Simulation summary

[r²SCAN] TaV5N3 (space group Cm): mean nearest-neighbour (NN) distance of tantalum for a coordination number of 3 = 2.090 Å, mean nearest-neighbour (NN) distance of vanadium for a coordination number of 3 = 2.002 Å
[r²SCAN] Ta2V4N3 (space group C2/m): mean nearest-neighbour (NN) distance of tantalum for a coordination number of 3 = 2.096 Å, mean nearest-neighbour (NN) distance of vanadium for a coordination number of 3 = 2.022 Å